Computed values

Crystal	Space group	Method	Calculated bandgap energy [eV]
barium lead tin sulfide (Ba3Pb2SnS6)	C2, no. 5	HSE06	2.6